DFT results

According to r2SCAN, monoclinic SrGeAs2O8 (C2/m) (with the lattice vectors of BaGeAs2O8) has a mean distance from the Sr site to its 10 nearest neighbours of 2.908 Å.